At the RPBE level, a single adsorbed Cu atom on Cu(111) with S coadsorbed at 0.25 ML (remark: not checked against measurements; the added element's arrangement is assumed) shows a lowest-barrier direction's hop activation energy of 0.553 eV.